First-principles data

triclinic Li6 O24 Sb1 V5 Zn6 (space group No. 1), neutral vacant O site by DFT-PBEsol -> M_tot(with vacancy) − M_tot(pristine) 0.00 Bohr magnetons
hexagonal B3 Ba7 O13 P1 Te1 (space group No. 186) by DFT-r2SCAN -> formation energy from the elements -2.94 eV atom⁻¹
orthorhombic Be1 Se2 Zn1 (space group No. 26) by HSEsol -> theoretical minimum direct band gap 3.28 eV, theoretical E_g^SOC 3.20 eV, D_calc 4.97 g/cm³, decomposition energy (negative if stable) 31 meV atom⁻¹
monoclinic Mg10 Ni5 O21 Sc4 (space group No. 12), ion: Cu, by: interstitial, directions: 1 by a learned potential (on structures that it relaxed and DFT didn't) -> MLIP migration barrier of interstitial Cu along the lowest-energy path 3.80 eV
cubic Al2 Be1 O4 (space group No. 227) by DFT-r2SCAN -> formation energy from the elements -3.19 eV atom⁻¹; vs expt.: Al2 Be1 O4 (chrysoberyl, Pnma): formation enthalpy -549.8 kcal/mol
(010)-oriented monoclinic Co1 Fe1 Mn1 surface (space group No. 11) by DFT-r2SCAN -> surface energy 2.27 J m⁻²
tetragonal Mg2 N2 Zn1 (space group No. 139) by DFT-HSE06 -> theoretical band gap 2.50 eV
(001)-oriented tetragonal N5 Nb4 surface (space group No. 87), sites: 1 by RPA, on RPBE's structures -> hydrogen adsorption energy in the random phase approximation 0.12 eV
(001)-oriented orthorhombic B2 Ba5 N6 Si1 surface (space group No. 44) by r²SCAN+rVV10 (remark: may be polar) -> surface energy 0.79 J m⁻²
monoclinic Al1 Ba3 Li1 Sb2 Se2 (space group No. 10) by DFT-r2SCAN -> total magnetic moment per atom 0.00 μB per atom
triclinic Ge17 Mg14 N32 (space group No. 1) by DFT-r2SCAN -> D_calc 4.49 g/cm³, decomposition energy (negative if stable) 30 meV atom⁻¹, energy of cohesion 4.48 eV atom⁻¹
orthorhombic Ag1 Bi1 Rb2 Se4 (space group No. 70) by r²SCAN+rVV10 -> D_calc 5.37 g/cm³, energy of cohesion 2.90 eV atom⁻¹, density of states at the Fermi energy 0.123 per eV per atom
LiHg2AlO4 (space group P2/c) by DFT-r2SCAN -> formation energy from the elements -1.59 eV atom⁻¹
rhombohedral Hf4 N5 Rb1 (space group No. 166) by DFT-PBEsol -> total magnetic moment per atom 0.00 μB per atom
MoO(OH) (space group I4/m) by r²SCAN+U -> modulus of elasticity in shear 19 GPa, E-modulus 51 GPa
Lu3ScCr6O24 (space group C2) by DFT-r2SCAN -> modulus of elasticity in shear 31 GPa, E-modulus 81 GPa
CeTbSe3 (space group R3c) by DFT-r2SCAN -> K_0 58 GPa
(010)-oriented orthorhombic Co4 Mg3 Mn1 Ni1 surface (space group No. 74) by RPBE -> RPBE adsorption energy of N -0.42 eV
tetragonal Al1 Be2 Cu1 S4 (space group No. 82), Ni-on-Cu substitution by the study of a defect (r²SCAN, along one configuration coordinate) -> Huang–Rhys parameter S of the defect center 5.2, room-temperature linewidth of the acceptor emission band 0.32 eV
La2ZrO5 (space group Pnma), (101) surface by DFT-r2SCAN -> ionisation energy 5.21 eV
Nb3VO6(SO4)4 (space group P1), (001) surface by HSE06, with the vacuum from r²SCAN+rVV10 -> ionization energy (HSE06) 10.52 eV, hybrid-functional (HSE06) electron affinity at the most stable facet 7.64 eV
(11-1)-oriented monoclinic Ni₄B₃ surface by DFT-r2SCAN (remark: on (11−1), next to Ni) -> kinetic barrier to dissociative adsorption of CH₄ gas with the r2SCAN meta-GGA 0.59 eV, dissociation barrier of adsorbed CH₄ (r2SCAN) 0.78 eV, transition-state (TS) energy for CH₄ splitting at the r2SCAN level 0.59 eV, DFT-r2SCAN energy of side-by-side CH₄ dissociation products 0.02 eV
TlNiO3 (space group Pnma), (001) surface by DFT-r2SCAN -> workfunction 6.07 eV
BaMg5Ge3 (space group Pnma) by DFT-r2SCAN -> mean atomic volume 22.8 Å³ per atom
(001)-oriented tetragonal Hf8 N9 Sc2 Sn2 surface (space group No. 123) by RPBE -> RPBE adsorption energy of O -1.42 eV
orthorhombic Cs2 Cu2 S4 Sn1 (space group No. 70) by r²SCAN+rVV10 -> mean atomic volume 28.4 Å³ per atom
(11-1)-oriented triclinic Be5 Cd23 S30 Tl2 surface (space group No. 1) by DFT-r2SCAN -> surface energy 0.43 J m⁻²
cubic Co2 Cr1 Ge1 (space group No. 225) by DFT-r2SCAN -> D_calc 8.75 g/cm³, energy of cohesion 4.30 eV atom⁻¹, density of states at the Fermi energy 0.486 per eV per atom
(310)-oriented monoclinic Ag3 Cu1 Zn2 surface (space group No. 12) by DFT-r2SCAN -> workfunction 4.62 eV
tetragonal Se2 Si1 (space group No. 137) by DFT-r2SCAN -> K_0 25 GPa
tetragonal Bi2 Ni1 O6 (space group No. 136) by DFT-HSE06 -> theoretical band gap 0.78 eV
tetragonal Au2 Bi1 La4 Th1 (space group No. 140), neutral vacant Bi site, in the bismuth-rich limit by r²SCAN+rVV10 -> energy of formation 3.76 eV